Computed values

Task: estimate the r2SCAN result for O2 Ti1 (P4_2/mnm) (rutile-type, pulled along [100] with all other stress components at zero) (remark: past the first instability in r2SCAN).
Answer: bond distance r_Ti–O (bond with the largest elongation, ε_tensile = 32.5%) 2.418 Å and bond distance r_Ti–O (bond with the largest elongation, ε_tensile = 35%) 2.468 Å